Computed values

metacinnabar (HgS)
functional: DFT (r2SCAN)
magnetic moment per atom: 0.00 μB/atom

ErCoGa in Pnma, No. 62
functional: DFT (r2SCAN)
remark: 4f moments left out
magnetic moment per atom: 0.00 μB/atom

Mg2IrAg in F-43m, No. 216
functional: DFT (r2SCAN)
magnetic moment per atom: 0.00 μB/atom

CdI2-type TiCl2
functional: r2SCAN+rVV10
remark: the magnetic order is undecided
magnetic moment per atom: 0.00 μB/atom

K2CdSnTeSeS2 in Cc, No. 9
functional: r2SCANh
magnetic moment per atom: 0.00 μB/atom

BaCu2SiTe4 in I-42m, No. 121
functional: r2SCAN+rVV10
magnetic moment per atom: 0.00 μB/atom

GaMo2O6 in Pc, No. 7
functional: r2SCAN+U
magnetic moment per atom: 0.00 μB/atom

CuAu-I-type GaSb0.5As0.5
functional: HSE06+D3
magnetic moment per atom: 0.00 μB/atom

MgAl3Si6 in Pmma, No. 51
functional: DFT (r2SCAN)
magnetic moment per atom: 0.00 μB/atom

K2NiF5 in P4/mmm, No. 123
functional: r2SCAN+U
magnetic moment per atom: 0.00 μB/atom

Y2Pt3Cu in R-3m, No. 166
functional: DFT (r2SCAN)
magnetic moment per atom: 0.00 μB/atom

CaY3O2N2 in P3m1, No. 156
functional: DFT (r2SCAN)
magnetic moment per atom: 0.00 μB/atom

Ca2GeS4 in Pnma
functional: r2SCAN+rVV10
magnetic moment per atom: 0.00 μB/atom

AgNbO3 in R3c, No. 161
functional: r2SCAN+rVV10
magnetic moment per atom: 0.00 μB/atom

CuZn2GaS4 in I-42m
functional: DFT (r2SCAN)
magnetic moment per atom: 0.00 μB/atom

Fe5IrB2 in Amm2, No. 38
functional: DFT (r2SCAN)
magnetic moment per atom: 1.77 μB/atom